DFT results

transition-state theory on ωB97M-V//r2SCAN+rVV10 predicts that MoOF4 adsorbed on a full inhibitor layer of (dimethylamino)trimethylsilane (bound by SiMe3(NMe2) + H* → SiC3H9* + C2H7N; 2.8 per nm²), less one molecule per cell, on a-SiO$_{2}$ with a surface OH coverage of 4.1 per nm² (1.45 nm² slab cell, gas phase at 10 Pa) (remark: not checked against measurements; one patch of a glass that a learned potential made; the slab has a lower form; with estimated vibrations) has a log10(θ) at adsorption-desorption equilibrium for the intact molecule, 400 °C, reactions ignored of -7.0.
transition-state theory on rev-vdW-DF2//r2SCAN+rVV10 gives H2O adsorbed on a full inhibitor layer of (dimethylamino)trimethylsilane (bound by SiMe3(NMe2) + H* → SiC3H9* + C2H7N; 2.0 per nm²) on β-Si3N4(0001) with 6.0 OH and 6.0 NH per nm² (1.50 nm² cell, gas at 10 Pa) (remark: r2SCAN+rVV10 missed its lab check on layers' densities and losses; the slab has a lower form) a log10(θ) at adsorption-desorption equilibrium for the intact molecule, 250 °C, reactions ignored of -9.1.
transition-state theory on optB88-vdW//r2SCAN+rVV10 predicts that (cyclopentadienyl)tris(dimethylamido)hafnium adsorbed on a full inhibitor layer of benzaldehyde (bound by benzaldehyde → C7H5O* + ½ H2; 2.5 per nm²), less one molecule per cell, on clean (0001) facet of Ru (1.57 nm² slab cell, gas phase at 10 Pa) (remark: not checked against measurements; with estimated vibrations) has a log10(θ) at adsorption-desorption equilibrium for the intact molecule, 250 °C, reactions ignored of -3.8.
transition-state theory on optB88-vdW//r2SCAN+rVV10 gives tetrakis(dimethylamido)hafnium adsorbed on a full inhibitor layer of methoxytrimethylsilane (bound by SiMe3(OMe) → SiC4H11O* + ½ H2; 2.7 per nm²) on bare W(110) (1.48 nm² cell, gas at 10 Pa) (remark: not checked against measurements; with estimated vibrations) a log10(θ) at adsorption-desorption equilibrium for the intact molecule, 250 °C, reactions ignored of -8.4.
transition-state theory on r2SCAN+rVV10 predicts that bis(cyclopentadienyl)cobalt adsorbed on a full inhibitor layer of aniline (bound by aniline → C6H6N* + ½ H2; 5.4 per nm²) on clean (111) facet of Cu (1.48 nm² slab cell, gas phase at 10 Pa) (remark: not checked against measurements; with estimated vibrations) has a log10(θ) at adsorption-desorption equilibrium for the intact molecule, 250 °C, reactions ignored of -7.7.
transition-state theory on optB88-vdW//r2SCAN+rVV10 predicts that H2 adsorbed on a-Al$_{2}$O$_{3}$ (7.2 OH/nm²) after the reaction O-H* + Ru(EtCp)2 → O-Ru(EtCp)* + EtCpH (1.11 nm² slab cell, gas phase at 10 Pa) (remark: not checked against measurements; one patch of a glass that a learned potential made; the adsorbed molecule has a nearly broken bond; the slab has a lower form) has a log10(θ) at adsorption-desorption equilibrium for the intact molecule, 250 °C, reactions ignored of -10.4.
transition-state theory on rev-vdW-DF2//r2SCAN+rVV10 gives HfCl4 adsorbed on bare amorphous HfO2 (1.19 nm² cell, gas at 10 Pa) (remark: this method missed its lab check on desorption; one patch of a glass that a learned potential made; the adsorbed molecule has a nearly broken bond) a log10(θ) at adsorption-desorption equilibrium for the intact molecule, 250 °C, reactions ignored of 0.0.
transition-state theory on r2SCAN+rVV10 gives bis(2,4-dimethylpentadienyl)ruthenium adsorbed on clean (110) facet of Mo (1.12 nm² slab cell, gas phase at 10 Pa) (remark: the adsorbed molecule has a nearly broken bond) a log10(θ) at adsorption-desorption equilibrium for the intact molecule, 250 °C, reactions ignored of 0.0.
transition-state theory on optB88-vdW//r2SCAN+rVV10 gives dimethylbis(methylcyclopentadienyl)hafnium adsorbed on hydroxylated m-ZrO$_{2}$(-111) slab carrying 4.5 bridging OH per nm² (1.33 nm² slab cell, gas phase at 10 Pa) (remark: not checked against measurements) a log10(θ) at adsorption-desorption equilibrium for the intact molecule, 250 °C, reactions ignored of -3.3.
transition-state theory on HSE06-D3(BJ)//r2SCAN+rVV10 predicts that MoCl5 adsorbed on a full inhibitor layer of ethanol (bound by EtOH + OH* → C2H5O* + H2O; 5.6 per nm²), less one molecule per cell, on Cu$_{2}$O(100) with 5.6×10¹⁴ cm⁻² bridging OH (copper native oxide model) (1.43 nm² slab cell, gas phase at 10 Pa) (remark: not checked against measurements; with estimated vibrations) has a log10(θ) at adsorption-desorption equilibrium for the intact molecule, 400 °C, reactions ignored of -0.5.